Calculated properties

compound; space group; system; method; result
CuLa4Li3O4Te4; P-42m, No. 111; substitutional Ca on the La site (Ca_La); the study of a defect (r²SCAN, against HSE06's band edges); ΔHf of the defect at EF = E_VBM + Eg/2 in its most favorable growth limit -0.43 eV
LuCuO2; R-3m; -; r²SCAN+U+rVV10; formation energy per atom -2.6 eV atom⁻¹
BaGa2Pd2; Fddd, No. 70; -; PBEsol; formation energy per atom -0.7 eV atom⁻¹
MgSSeZn; P3m1, No. 156; -; HSE06; calculated bandgap energy 3.1 eV